1. reaction Co(tmeda)Cl2* → Co(CH3N(CH2)CH2CH2N(CH3)CH3)Cl2* + H* on Co/Si-terminated CoSi(100) precovered with 10.2 H per nm², 1.56 nm² cell, tmeda: tetramethylethylenediamine: harmonic transition-state theory on optB88-vdW//rev-vdW-DF2 (remark: the same calculation in rev-vdW-DF2 missed its lab check on clean surfaces' barriers; may be too fast, as any rise to the separated fragments isn't counted) log10 k_f(200 °C) in s⁻¹ -5.1, log10 k_f(300 °C) in s⁻¹ -1.9, log10 k_f(400 °C) in s⁻¹ 0.4, log₁₀ of the reaction probability per gas-surface collision at 300 °C, without blocking by the layer -12.0
2. gas-phase addition Mo((CH3)3CN)2Cl2 + Si2H6 → Mo(SiH3NC(CH3)3)((CH3)3CN)(SiH3)Cl2: ωB97M-V//ωB97X-D3(BJ) (remark: not checked against measurements) H(TS) − H(separated reactants) at 298 K on the singlet (S = 0) surface 103.5 kJ/mol
3. complex formation step C3H4N2 + [Au(C3H4N2)(H2O)3]³⁺ ⇌ [Au(C3H4N2)2(H2O)2]³⁺ + H2O in aqueous medium, ligand, in any protonation state: imidazole: DLPNO-CCSD(T)/CBS//B3LYP-D4 plus ωB97M-V/SMD solvation with no outer waters (remark: the same calculation in ωB97M-V/SMD missed its lab check; the method's mean absolute error on like measurements is 9.5 log units) lg K for complex formation at 25 °C 21.6
4. WF6 adsorption complex on clean Au(111), adsorbed as the whole molecule, 0.86 per square nanometre: r²SCAN+rVV10 (remark: the real surface's reconstruction is left out) adsorbate net charge from Bader analysis -0.17 e, ΔΦ 0.20 eV